Calculated properties

OH- and H-passivated Si(100)-2×1 (one of each per dimer, OH lining one side of the row and H the other), C atom (bonded to 3 H and O; one of 4 alike) of intact adsorbed Ti(OMe)4, coverage 0.85 per nm² by PBEsol ΔSCF on r²SCAN+rVV10 geometries (remark: not checked against measurements; the surface is metastable, as it has a lower form; at best metastable, as a reacted form is lower) => core-level C 1s binding-energy shift (relative to C bonded to 3 H and O in gaseous Ti(OMe)4) -0.88 eV
adsorbate-free Cu (111) facet, C atom (bonded to N and 3 C) of intact adsorbed tBuNHNH2, coverage 1.14 per nm² by r²SCAN ΔSCF on r²SCAN+rVV10 geometries (remark: its lab check passed, but had no case like this; the hole is probably overscreened in this small cell) => core-level C 1s binding energy (from the Fermi level, calibrated to one measured line) 286.89 eV
bare anatase TiO2(001), etch step SF4(g) → F (on 1 Ti) + SF3 (on 1 O), with the surface's Ti-O parted (SF4 breaking its S-F bond), 1.28 nm² cell by rev-vdW-DF2//r²SCAN+rVV10 (remark: not checked against measurements; the surface is metastable, as it has a lower form) => reaction energy (from the separated reactants to the product) -2.16 eV
amorphous phase of In-Ga-Zn-O with 5:1:3 cation stoichiometry, O atom (bonded to 3 In at 2.05 to 2.16 Å), defect-free, quenched sample 6 by DFT-r2SCAN (remark: such values missed their lab check; a learned potential made the glass) => quadrupole coupling C_Q of ¹⁷O 5.61 MHz, field-gradient asymmetry η 0.22
gaseous Nb(CF3)Cl4, name: tetrachloro(trifluoromethyl)niobium by G0W0@ωB97X-D3(BJ)//ωB97X-D3(BJ) (remark: not checked against measurements) => binding energy of occupied level 13 (counted from the highest, with levels of like energy grouped) 16.8 eV, binding energy of occupied level 14 (counted from the highest, with levels of like energy grouped) 19.2 eV, binding energy of occupied level 15 (counted from the highest, with levels of like energy grouped) 20.0 eV, binding energy of occupied level 16 (counted from the highest, with levels of like energy grouped) 23.2 eV, binding energy of occupied level 17 (counted from the highest, with levels of like energy grouped) 25.2 eV, binding energy of occupied level 18 (counted from the highest, with levels of like energy grouped) 25.7 eV
SiH3 on Mo(321) with 3.0 preadsorbed (CH3)3CN per nm², 1.67 nm² cell by rev-vdW-DF2 (remark: this method missed its lab check on clean surfaces; the layer has a lower arrangement that the search missed; the search may have missed a lower arrangement of the layer) => formation energy (against SiH4(g) and H2(g)) -2.59 eV
alpha-Al2O3 (R-3c), zirconium-for-aluminum substitution (Zr_Al), neutral, 1 unpaired electron, 1e20 defects/cm³, averaged over directions by HSE06 (partly with r²SCAN force constants) + T-matrix and Boltzmann transport (remark: the same calculation in r2SCAN missed its lab check; leaves out scattering by the defect's spin or reorientation) => lattice thermal conductivity at 200 K 41.3 W/(m K), lattice thermal conductivity at 400 K 19.9 W/(m K), lattice thermal conductivity at 600 K 13.8 W/(m K)
amorphous GeS2, reaction S-S + H2O → S-OH + H-S of one molecule with one S-S bond, mean over 3 typical bonds by r²SCAN+rVV10 (remark: barely checked against measurements; a learned potential made the glass; probably about 0.2 eV too low, to judge by coupled cluster on molecules; many such bonds gave no path) => transition-state energy (relative to the free gas and the empty glass) 2.48 eV, activation barrier (from the molecule's lowest state beside the bond) 2.84 eV
Ga–O scission reaction between H3PO4 and a water-solvated gallium silicate cluster (Ga(OH)2(H2O)-OSi(OH)3), 3 further explicit waters, etchant at 1 mol/L, a path on which the metal first binds the new group by B3LYP-D4/C-PCM (remark: this method missed its lab check; the metal has fewer neighbors than in many solids, so may react far more easily than its film; the metal may hold too few waters; ωB97M-V's barriers on metals are below measured ones; forms with a further bridge, which can be much lower, were left out) => Gibbs energy rise at 25 °C (between the two points that set ωB97M-V's barrier) 21.9 kJ/mol
MoN (Pnma), Zr on Mo's site, rich limits set by the pure elements or spontaneous vacancies, ignoring other compounds by PBEsol on r²SCAN geometries (remark: not checked against measurements; the perfect host can distort, which makes this less sure) => solution energy (Mo-rich, Zr from bulk Zr) -1.83 eV, solution energy (N-rich, Zr from bulk Zr) -2.90 eV
In on Al's site near the interface of Al2O3 on As-terminated In0.5Ga0.5As(001), 5.1 Å into the amorphous Al2O3 from interface 1, the upper As-terminated (001) face of In0.5Ga0.5As against Al2O3, at a site bonded to 5 O by DFT-r2SCAN (remark: one site in one model; a metastable level in HSE06; the glass itself may hold the carrier; includes a wider rearrangement of the stack; not converged with the cell's size; the same calculation in HSE06 missed its lab check) => transition level above valence band of In0.5Ga0.5As (-1/-2) 0.19 eV
Si-H bond oxidation by H2O2 in water (SiGe cluster model Si(GeH3)3-H), 3 further explicit waters, etchant at 1 mol/L, an alternative to the lowest path found, one-step oxidation by ωB97M-V/SMD//B3LYP-D4 (remark: this method missed its lab check) => Gibbs energy barrier at 25 °C (largest rise from the reactants or any minimum reached first) 151.4 kJ/mol
layered hexagonal (held flat) AlN with P on 2.08% of the anion sites, stress-free, Al48PN47 cell by r²SCAN+rVV10 (remark: not checked against measurements) => energy relative to the wurtzite phase 243.7 meV per formula unit
2H-MoS2 (P63/mmc) with N on 1.56% of the S sites (5.8×10²⁰ cm⁻³), bulk layered crystal, periodic array of neutral dopants, at the undoped r2SCAN+rVV10 lattice, no spin-orbit coupling by LAK on r²SCAN+rVV10 geometries (remark: not checked against measurements) => shift of the valence band edge on doping (aligned at the host's cores) 0.133 eV, spectral weight kept by the valence band edge 84 %, share of the valence band edge on N 4.0 %, shift of the conduction band edge on doping (aligned at the host's cores) 0.043 eV, spectral weight kept by the conduction band edge 95 %, share of the conduction band edge on N 0.1 %
H transfer to the surface (Si3H8* → SiH3SiHSiH3* + H*) on the Si-terminated Mo3Si(110) slab with a preadsorbed O layer of 17.0 atoms nm⁻², 1.35 nm² cell by RPBE//rev-vdW-DF2 (remark: the surface itself rearranges; the layer rearranges into a lower form than its reference; an adsorbed state may be short-lived; it may split as it lands; the layer has a lower arrangement that the search missed; the saddle has no imaginary mode on a rigid slab; counts from the reactant's rearranged layer; the top may be too high, as its layer is in a higher form than the reactant's; the search may have missed a lower arrangement of the layer; may include a further rebuilding of the surface; the reactant is unbound in this method, so this means little) => activation barrier from the adsorbed reactant 1.88 eV
amorphous In-Zn oxide (In:Zn = 1:2), H atom (neighbours In at 1.88 Å (which has 4 O), Zn at 2.00 Å (4 O), In at 2.24 Å (5 O); nearest O at 2.51 and 2.54 Å) at interstitial H (charge -1; as H on metal; nearest metals In at 1.9 Å, Zn at 2.0 Å, In at 2.2 Å, In at 3.2 Å and In at 3.2 Å) by LAK on r²SCAN geometries (remark: such values missed their lab check, which had only other elements; a learned potential made the glass; usually not the lowest form at this charge; the sign means little, as η is near 1) => quadrupole coupling C_Q of ²H 0.035 MHz, field-gradient asymmetry η 0.89
C on O's site with added F near the interface of amorphous SiO2 on amorphous InGaZnO4, 5.4 Å into the amorphous InGaZnO4 from interface 1 by DFT-HSE06 (remark: one site in one model) => net spin moment (charge state +4) 1 μB, largest Hirshfeld spin of one atom, on O (charge state +4) 0.59 μB
hydroxylated hexagonal La2O3(0001) surface at a coverage of 10.0 OH nm⁻², surface O atom (bonded to 3 La, and to Al of the adsorbate; 0.7 Å below the adsorbate-free surface's top heavy atom) beside the adsorbed product of the step O-H* + AlMe2Cl → O-AlMeCl* + CH4, coverage 0.83 per nm² by r²SCAN on r²SCAN+rVV10 geometries (remark: one of several forms of this termination; the surface is metastable, as it has a lower form; the product may have lower forms) => Bader charge of O (ground state) -1.53 e
intermediate in the aqueous cleavage of the Sn-N bond of SnF3-NHSn(OH)3 (a cluster model of the oxidised surface of a nitride of Sn) by F⁻, 3 further explicit waters, etchant at 1 mol/L, a path on which the metal first binds the new group; at this point: with the bond whole and a new group other than water on the metal by ωB97M-V/SMD//B3LYP-D4 => Sn-N Wiberg bond order (bond to the leaving group) 0.48, intrinsic atomic orbital charge on the central Sn 2.06 e, intrinsic atomic orbital charge on the leaving N -0.96 e, Sn-O Wiberg bond order (new bond) 0.52
monoclinic ZrO2, carbon–magnesium complex (C_O–Mg_Zr), charge 0, spin 1, on the O site with 3 Zr at a mean 2.09 Å, about C1 symmetry, nucleus: Mg with 6 O at 2.00 to 2.34 Å and 1 C at 2.40 Å, part of the defect, 2.4 Å from the atom with the most spin by PBEsol on HSE06 geometries => net spin on the atom (in its Voronoi cell) 0.024 electrons
HfO2 (Pca2_1), tantalum–hydrogen complex (Ta_Hf–H_i), charge -2, C1 symmetry, local vibrational mode: the highest of 3 by HSE06 at r²SCAN's lattice => harmonic wavenumber 1888 cm-1
amorphous form of Ga2O3, O atom (bonded to 3 Ga at 1.81 to 1.95 Å), defect-free, quenched sample 7 by HSE06 on r²SCAN geometries (remark: such values missed their lab check; a learned potential made the glass) => quadrupole coupling C_Q of ¹⁷O 6.12 MHz
bare Ru(0001), C atom (bonded to H, 2 C and Hf; C-C 1.43 to 1.46 Å, C-Hf 2.38 Å) of intact adsorbed Hf(MeCp)2Me(OMe), coverage 0.63 per nm² by PBEsol ΔSCF on r²SCAN+rVV10 geometries (remark: not checked against measurements; partly dissociated, with a bond stretched by over 18%; at best metastable, as a reacted form is lower) => core-level C 1s binding-energy shift (relative to C bonded to H, 2 C and Hf in gaseous Hf(MeCp)2Me(OMe), a mean over 4 such atoms, after adding the adsorbate-free surface's work function) -0.73 eV
O vacancy with added 2 F near the interface of SiO2 on the polar faces of 4H-SiC, 2.6 Å into the amorphous SiO2 from interface 1, the Si face, (0001), of 4H-SiC against SiO2 by DFT-r2SCAN (remark: one site in one model; not checked against measurements) => binding energy (positive if bound) relative to 2 free F atoms (charge 0 before and after) 10.65 eV, binding energy (positive if bound) relative to 2 free F atoms (Fermi level at the VBM of 4H-SiC) 10.16 eV, binding energy (positive if bound) relative to 2 free F atoms (Fermi level at mid-gap of 4H-SiC) 10.65 eV, binding energy (positive if bound) relative to 2 free F atoms (Fermi level at the CBM of 4H-SiC) 10.65 eV
the reaction Mo(PF3)6* → Mo(PF3)5* + PF3* on Si-terminated tetragonal MoSi2(112) precovered with 3.6 I per nm², 1.65 nm² cell by RPBE//rev-vdW-DF2 (remark: the surface itself rearranges; only an estimate, as no saddle converged) => energy of the transition state relative to the gas-phase reactant 5.62 eV, energy of the transition state less that on the clean surface, both relative to the gas 3.65 eV
decomposition of C2H5* into C2H4* and H* over Si/Ti-terminated TiSi2(131) in the C54 phase (lattice constants ordered a < b < c) by rev-vdW-DF2 => C-H distance in the transition state (breaking bond) 1.75 Å, magnitude of the transition state's imaginary frequency (rigid slab) 451 cm-1, net Bader charge on the adsorbate in the transition state -0.59 e, zero-point correction to the forward barrier -0.15 eV
pristine AlN(10-10), band of the antisymmetric Al-N stretch of N bonded to three Al and Hf (the 2nd highest in wavenumber of 3 such; one mode per cell) at the reacting site after the step Hf(NMe2)4 → Hf(NMe2)3* + NMe2*, 0.9 nm² cell by r²SCAN+rVV10 (remark: the product may have lower forms) => harmonic wavenumber 721 cm-1, harmonic wavenumber with D in place of H 720 cm-1
heavily doped AlSb (F-43m) with 3.12% substitution of Al by Cd ([Cd] = 5.4×10²⁰ cm⁻³), periodic array of neutral dopants, at the undoped r2SCAN+rVV10 lattice, no spin-orbit coupling by LAK on r²SCAN geometries (remark: not checked against measurements) => Fermi level below the valence band edge (undoped host with as many holes in rigid bands) 0.180 eV, density of states at the Fermi level (undoped host with as many holes in rigid bands) 4.5e+21 per eV per cm³
GaP (F-43m), Ni in an interstitial site at the P core of the perfect 60° dislocation, Burgers vector 1/2⟨110⟩, line along ⟨110⟩, glide plane (111), core structure: glide set, with a 5/7 ring and a single period, one defect per 15.4 Å of line by DFT-r2SCAN => distance from Ni to its nearest atom (at the core, charge 0) 2.10 Å, Löwdin charge of Ni (at the core, charge 0) 0.51 e, distance of its best site from the core's centre (charge 0) 0.8 Å, excess Voronoi volume of its best site in the clean core (charge 0) 0.0 %
cubic Y2O3 (Ia-3), silicon-for-yttrium substitution (Si_Y), charge +2, spin 1/2, on the Y site with 6 O at a mean 2.28 Å, about C1 symmetry, nucleus: O with 3 Y at 2.23 to 2.34 Å, with the most spin by r²SCAN on HSE06 geometries => quadrupole coupling eQVzz/h of ¹⁷O -12.8 MHz, net spin on the atom (in its Voronoi cell) 0.736 electrons
orthorhombic PbZrO3, nitrogen at an interstitial site (N_i) by DFT-HSE06 (remark: the guest may have taken a host atom's site) => distance from the N atom to its nearest neighbour, Zr (charge -3) 2.09 Å
OH-terminated α-cristobalite SiO2(101) with 4.9 OH nm⁻² as single silanols, reaction O-H* + BH3 → O-BH2* + H2 (first ligand exchange), 1.63 nm² cell by HSE06-D3(BJ)//r²SCAN+rVV10 => calculated gap of the thin slab with its surface states (before the step) 7.75 eV, highest occupied level of the slab (before the step, relative to vacuum) -9.19 eV, lowest unoccupied level of the slab (before the step, relative to vacuum) -1.44 eV, calculated gap of the thin slab with its surface states (at the transition state) 6.21 eV, calculated gap of the thin slab with its surface states (after the step, with any gaseous product gone) 7.08 eV, highest occupied level of the slab (after the step, with any gaseous product gone, relative to vacuum) -8.48 eV